Computed values

Q: What does HSE12s give for a neutral Au antisite on the Sr site (14-fold site) in tetragonal Sr4Au2N (space group I4/mmm, No. 139) (35 atoms per supercell)?
A: The density of electronic states g(E) within roughly 0.4 eV on either side of the Fermi level is 0.413 states/eV per atom.

Task: estimate the HSE06 result for Sb on the Ge site (5-fold site) in tetragonal LaNiGe3 (space group I4mm, No. 107) (sublattice concentration 1/15).
Answer: density of electronic states g(E) within roughly 0.4 eV on either side of the Fermi level 0.215 states/eV per atom

Task: estimate the r2SCAN result for orthorhombic Sc5AsSe4 (space group Immm, No. 71).
Answer: density of electronic states g(E) within roughly 0.4 eV on either side of the Fermi level 0.553 states/eV per atom

Task: estimate the BEEF-vdW result for In on the Si site in tetragonal Ta2Si (space group I4/mcm, No. 140) (sublattice concentration 1/8).
Answer: density of electronic states g(E) within roughly 0.4 eV on either side of the Fermi level 0.613 states/eV per atom